reaction of MoO2Br2 with HCl to form MoO2BrCl and HBr in the gas phase by r2SCAN-D4//ωB97X-D3(BJ) (remark: the same calculation in ωB97M-V missed its lab check on transition metals' reaction enthalpies) => reaction enthalpy ΔH_r (298 K) 3.6 kJ mol⁻¹
LaNiBN [P4/nmm], structure optimized with r2SCAN by HSE06 + Boltzmann transport with a constant mean free path (remark: the same calculation in r2SCAN missed its lab check) => ordinary Hall coefficient for B ∥ a and ω_cτ ≪ 1 at 295 K (R_H < 0 for electrons) -2.27 ×10⁻¹⁰ m³/C, weak-field ordinary Hall constant at 295 K for a c-axis field (positive if hole-like) -0.047 ×10⁻¹⁰ m³/C, direction-averaged initial slope dρ_H/dB of the ordinary Hall resistivity at 295 K (negative if electron-like) -1.53 ×10⁻¹⁰ m³/C
gas-phase dissociative electron attachment e⁻ + GeHEt → GeH⁻ + C2H5 by CCSD(T)//ωB97X-D3(BJ) (remark: not checked against measurements) => thermochemical threshold at 0 K 1.39 eV
gas-phase dissociative electron attachment e⁻ + SnCl2(OiPr) → SnCl2⁻ + OiPr by ωB97M-V//ωB97X-D3(BJ) (remark: not checked against measurements) => thermochemical threshold at 0 K -0.21 eV
the gas-phase dissociation GeH2(CF3)⁻ → GeH(CF3)⁻ + H by ωB97M-V//ωB97X-D3(BJ) (remark: not checked against measurements) => dissociation energy at 0 K 3.02 eV
β-Si3N4 [P6_3/m], silicon–vacancy defect pair (Si_N–V_N), net charge 0, on 3-fold N (N–Si distance 1.73 Å) and 3-fold N (N–Si distances 1.73 to 1.74 Å) sites by r2SCAN (remark: leaves out electrons in basins with no nucleus) => Bader atomic charge at a single Si site (distance to defect centre: 1.0 Å) 1.11 e, Bader atomic charge at a single Si site (distance to defect centre: 1.5 Å) 2.10 e, Bader atomic charge at a single Si site (distance to defect centre: 2.0 Å) 2.38 e, mean Bader charge on 2 N atoms at 2.7 Å from the defect centre -2.30 e, Bader atomic charge at a single Si site (distance to defect centre: 2.8 Å) 2.19 e, mean Bader charge on 2 N atoms at 2.9 Å from the defect centre -2.31 e
hydroxylated (-111) surface of monoclinic HfO2 with 2.3 terminal and 2.3 bridging OH groups per nm², F atom (bonded to C; F-C 1.31 Å) of intact adsorbed hexafluorobutadiene, θ = 0.76 nm⁻² by r2SCAN+rVV10 (remark: a bond of the surface opens) => height relative to the topmost heavy atom of the surface before adsorption 2.7 angstrom
bare Ru(0001) slab, reaction RuO4 → RuO3* + O* at a full inhibitor layer of pivalic acid (bound by tBuCOOH → C5H9O2* + ½ H2; 3.8 per nm²), less one molecule per cell,, slab cell with a surface area of 1.57 nm² by r2SCAN+rVV10 (remark: an unconfirmed saddle; other bonds change too) => net Bader charge of the reacting O atom at the TS -0.94 e
amorphous InGaZnO4 with a low mass density of 5.53 g cm⁻³, O atom (bonded to 3 In and 1 Zn; 3.79 Å from the defect) at an O vacancy holding two H (charge +2; as one H on metal and a hydroxyl; the missing O was bonded to 1 In, 1 Ga and 1 Zn; nearest metals Zn at 1.9 Å, In at 2.1 Å, Ga at 2.7 Å, Zn at 3.4 Å and Zn at 3.4 Å) by r2SCAN (remark: such values missed their lab check; a learned potential made the glass) => C_Q(¹⁷O) 2.28 MHz, η_Q 0.59
Y3Pd4 [R-3], structure optimized with r2SCAN by r2SCAN+SOC + Boltzmann transport with a constant mean free path (remark: the same calculation in r2SCAN missed its lab check; the mean Hall coefficient's sign depends on the scattering that is assumed) => ordinary Hall coefficient for B ∥ a and ω_cτ ≪ 1 at 295 K (R_H < 0 for electrons) 0.218 ×10⁻¹⁰ m³/C, weak-field ordinary Hall constant at 295 K for a c-axis field (positive if hole-like) 1.74 ×10⁻¹⁰ m³/C, direction-averaged initial slope dρ_H/dB of the ordinary Hall resistivity at 295 K (negative if electron-like) 0.725 ×10⁻¹⁰ m³/C
gaseous Te(OMe)2 by PBE0-D3(BJ) => μ 0.07 D, orbital energy of the HOMO -6.07 eV, theoretical H-L gap 4.54 eV, zero-point vibrational energy 218.9 kJ mol⁻¹, standard molar entropy at 298 K 367 J/(mol K), harmonic wavenumber of the most intense infrared absorption 1065 cm-1
bare Pt(111), one impact of a neutral 14.3 eV Xe atom, incident at 45° from the normal, on a line that passes 1.72 Å from Pt at the top and 1.99 Å from Pt at the top, slab at 0 K, depths below the host's highest atom, negative above it by r2SCAN molecular dynamics (remark: one trajectory, not a mean) => distance of the incident particle from the nearest target atom 1.3 fs into the simulation 4.44 angstrom, distance of the incident particle from the nearest target atom 16.5 fs into the simulation 4.08 angstrom, distance of the incident particle from the nearest target atom 30.6 fs into the simulation 3.57 angstrom, distance of the incident particle from the nearest target atom 44.8 fs into the simulation 3.02 angstrom, distance of the incident particle from the nearest target atom 59 fs into the simulation 2.51 angstrom, distance of the incident particle from the nearest target atom 73.9 fs into the simulation 2.15 angstrom
freestanding ZrO2 membrane with (101) faces and 12 cation layers, derived from the polar oIII polymorph (Pca2_1), P along [001], double-sided H2O adsorption (3 per face) with 1 H⁺ removed at P+ and re-adsorbed at P−, all per 37 Å² cell by r2SCAN+rVV10 (remark: not checked against measurements; sensitive to the arrangement of H; the k-mesh can miss a band edge) => EA (bulk band edge, positive polar face) 1.14 eV, χ (bulk CBM, P⁻ surface) 1.00 eV
reaction Rh(acac)3(g) + 3/2 BH3(g) → Rh(s) + 3/2 BH2OC(CH3)(CHC(CH3)(O))(g) + 3/2 Hacac(g), Hacac: acetylacetone (enol), acac: acetylacetonate by ωB97M(2) with measured sublimation enthalpies (remark: the same calculation in ωB97M-V missed its lab check) => ΔH_r at 298 K -3.24 eV
an isolated pair of neutral K and Br atoms, lowest electronic state found, relative to the separate atoms by scalar-relativistic PBE0 (remark: not checked against measurements) => E_int at R = 0.5 Å 1246.0 eV, E_int at R = 0.6 Å 703.2 eV, E_int at R = 0.7 Å 435.7 eV, E_int at R = 0.8 Å 285.5 eV, E_int at R = 0.9 Å 191.0 eV, E_int at R = 1 Å 128.0 eV
amorphous SiO2 with 4.1 OH per nm², SiCl4 adsorbed, 1.45 nm² cell, gas at 10 Pa by transition-state theory on r2SCAN+rVV10 (remark: not checked against measurements; one patch of a glass that a learned potential made; the reference surface relaxed to a lower form; the slab has a lower form) => log10 of the equilibrium fractional coverage of the molecular (non-dissociated) precursor state at 250 °C, ignoring its reactions -6.9